First-principles data

Q: What does DFT-PBE give for β-quartz silicon(IV) oxide (+3% biaxial strain in (101̄0), no Poisson relaxation) (remark: doubtful)?
A: The energy relative to the unstrained structure is 22.70 meV atom⁻¹.

Q: What does DFT-PBEsol give for tantalum monoarsenide (space group #109) (+1.6% biaxial strain in (001), no Poisson relaxation)?
A: The energy relative to the unstrained structure is 12.02 meV atom⁻¹ and the average in-plane stress (tensile positive) is 6.970 GPa.

Q: What does MACE-MPA-0 (machine-learned potential) give for Mg3FeF8 (space group Cmmm) (+5.4% shear strain between [010] and [100])?
A: The energy relative to the unstrained structure is 2.509 meV atom⁻¹ and the shear stress σs is 1.258 GPa.

Task: estimate the vdW-DF2 result for anti-Ruddlesden-Popper Sr4Sb2O (space group I4/mmm) (+4.5% shear strain between [100] and [001]).
Answer: energy relative to the unstrained structure 4.945 meV atom⁻¹ and shear stress σs 1.101 GPa

Task: estimate the DFT-PBEsol result for CuAgBr₂ (space group #160) (under uniaxial strain of -3% in the [0001] direction).
Answer: energy relative to the unstrained structure 2.464 meV atom⁻¹ and tension-positive uniaxial stress -1.008 GPa

Q: What does DFT-PBEsol give for stannite copper zinc tin sulphide (+1.5% isotropic strain within the (110) plane)?
A: The energy relative to the unstrained structure is 3.553 meV atom⁻¹ and the average in-plane stress (tensile positive) is 2.036 GPa.

Q: What does SevenNet-0+D3(BJ) (machine-learned potential) give for ordered In₀.₅Ga₀.₅YN₂ (space group #111) (+0.75% isotropic strain within the (100) plane)?
A: The energy relative to the unstrained structure is 0.615 meV atom⁻¹ and the average in-plane stress (tensile positive) is 0.807 GPa.

Q: What does DFT (r2SCAN) give for ordered Ga₀.₁₂₅Al₀.₈₇₅As (space group #115) (+1% isotropic strain within the (001) plane)?
A: The energy relative to the unstrained structure is 1.681 meV atom⁻¹ and the average in-plane stress (tensile positive) is 1.165 GPa.

Task: estimate the DFT-PBEsol result for LuGaO₃ (space group #194) ([11̄00] axis strained by -3.6%, remaining dimensions unchanged) (remark: doubtful).
Answer: energy relative to the unstrained structure 14.53 meV atom⁻¹

Q: What does SevenNet-0 (machine-learned potential) give for TaWTe₈ (space group #89) (under uniaxial strain of -1.5% in the [001] direction) (remark: doubtful: it relaxed to a cell whose proportions differ from the given one's by over 8%)?
A: The energy relative to the unstrained structure is 0.390 meV atom⁻¹ and the tension-positive uniaxial stress is -0.254 GPa.

Task: estimate the DFT-PBEsol result for ordered ScIn₀.₅Al₀.₅O₃ (space group #146) (-2% isotropic strain within the (0001) plane).
Answer: energy relative to the unstrained structure 11.69 meV atom⁻¹ and average in-plane stress (tensile positive) -8.383 GPa

Task: estimate the DFT-PBEsol result for rock-salt zinc monoxide (space group #225) (under uniaxial strain of +2% in the [110] direction).
Answer: energy relative to the unstrained structure 2.150 meV atom⁻¹ and tension-positive uniaxial stress 3.599 GPa

Q: What does MEAM (force field) give for SiC₄ (space group #160) (+1% isotropic strain within the (0001) plane)?
A: The energy relative to the unstrained structure is 2.887 meV atom⁻¹ and the average in-plane stress (tensile positive) is 6.343 GPa.

Task: estimate the DFT-PBE result for GeHf₅N₈ (space group #82) (+1% isotropic strain within the (001) plane).
Answer: energy relative to the unstrained structure 1.788 meV atom⁻¹ and average in-plane stress (tensile positive) 2.405 GPa

Task: estimate the DFT-PBE result for ordered YSc₁.₅In₀.₅N₃ (space group #8) (-3.6% isotropic strain within the (001) plane).
Answer: energy relative to the unstrained structure 43.17 meV atom⁻¹ and average in-plane stress (tensile positive) -15.50 GPa

Q: What does PET-OMAD-S (machine-learned potential) give for BaPbO3 (space group Imma) (-0.5% uniaxial strain along [100])?
A: The energy relative to the unstrained structure is 0.177 meV atom⁻¹ and the tension-positive uniaxial stress is -0.710 GPa.

Task: estimate the PET-OMAD-S (machine-learned potential) result for tetragonal germanium disulphide (space group #122) (-1.5% biaxial strain in (110), no Poisson relaxation).
Answer: energy relative to the unstrained structure 1.918 meV atom⁻¹ and average in-plane stress (tensile positive) -0.909 GPa

Q: What does SevenNet-l3i5 (machine-learned potential) give for ordered TiSi₀.₇₅Ge₀.₂₅ (space group #10) (under uniaxial strain of +1.6% in the [001] direction) (remark: doubtful)?
A: The energy relative to the unstrained structure is 1.064 meV atom⁻¹ and the tension-positive uniaxial stress is 1.488 GPa.

Task: estimate the DFT-PBE result for KSrCO₃F (space group #187) (under uniaxial strain of -0.75% in the [0001] direction).
Answer: energy relative to the unstrained structure 0.264 meV atom⁻¹ and tension-positive uniaxial stress -0.675 GPa

Q: What does DFT (LDA) give for tetragonal lead(II) titanate (space group #99) (under uniaxial strain of +3% in the [110] direction)?
A: The energy relative to the unstrained structure is 7.600 meV atom⁻¹ and the tension-positive uniaxial stress is 6.841 GPa.

Q: What does DFT (LDA) give for Cs2Sn2Br3I3 (space group Pmmm) (+1.5% biaxial strain in the (001) plane) (remark: doubtful)?
A: The energy relative to the unstrained structure is 2.923 meV atom⁻¹.

Q: What does DFT-PBEsol give for RuW₂NbO₈ (space group #65) (under uniaxial strain of +1.5% in the [001] direction)?
A: The energy relative to the unstrained structure is 1.971 meV atom⁻¹ and the tension-positive uniaxial stress is 3.944 GPa.

Task: estimate the r2SCAN+D3(BJ)-ATM result for cubic diamond (carbon) (-1.5% isotropic strain within the (001) plane).
Answer: energy relative to the unstrained structure 9.881 meV atom⁻¹ and average in-plane stress (tensile positive) -19.29 GPa

Task: estimate the SevenNet-l3i5 (machine-learned potential) result for HfZrTiN3 (space group I4mm) (+2.25% biaxial strain in the (100) plane, other dimensions held).
Answer: energy relative to the unstrained structure 19.34 meV atom⁻¹ and average in-plane stress (tensile positive) 11.68 GPa

Q: What does PET-OMAD-S (machine-learned potential) give for ordered Ge₀.₇₅Si₀.₂₅ (space group #187) ([0001] axis strained by +2%, remaining dimensions unchanged)?
A: The energy relative to the unstrained structure is 3.943 meV atom⁻¹ and the tension-positive uniaxial stress is 2.783 GPa.

Task: estimate the CHGNet 0.3.0+D3(BJ) (machine-learned potential) result for Si₃GeN₄SeO (space group #1) (-0.75% isotropic strain within the (100) plane).
Answer: energy relative to the unstrained structure 0.976 meV atom⁻¹ and average in-plane stress (tensile positive) -1.597 GPa

Task: estimate the DFT (LDA) result for CsCl-type CsBr (space group Pm-3m) (-2.4% biaxial strain in the (110) plane).
Answer: energy relative to the unstrained structure 6.341 meV atom⁻¹ and average in-plane stress (tensile positive) -1.262 GPa

Task: estimate the PET-OMAD-S (machine-learned potential) result for SnPbGe2 (space group Pmm2) (-1.6% biaxial strain in the (100) plane).
Answer: energy relative to the unstrained structure 3.033 meV atom⁻¹ and average in-plane stress (tensile positive) -1.065 GPa

Q: What does Stillinger-Weber (force field) give for ordered CdS₀.₇₅Te₀.₂₅ (space group #156) (-1.2% isotropic strain within the (0001) plane)?
A: The energy relative to the unstrained structure is 2.972 meV atom⁻¹ and the average in-plane stress (tensile positive) is -1.516 GPa.

Q: What does DFT (r2SCAN) give for NaAgSe (space group #129) (+1.5% isotropic strain within the (001) plane)?
A: The energy relative to the unstrained structure is 2.063 meV atom⁻¹ and the average in-plane stress (tensile positive) is 0.868 GPa.

Q: What does SevenNet-l3i5 (machine-learned potential) give for PrBi₂O₄I (space group #123) (under uniaxial strain of -1% in the [100] direction)?
A: The energy relative to the unstrained structure is 0.652 meV atom⁻¹ and the tension-positive uniaxial stress is -1.047 GPa.

Task: estimate the PET-OMat-S (machine-learned potential) result for ordered Mg₀.₂₅Zn₀.₇₅S₀.₅Se₀.₅ (space group #6) (+3.6% shear, axes [001] and [100]).
Answer: energy relative to the unstrained structure 2.075 meV atom⁻¹ and shear stress σs 0.806 GPa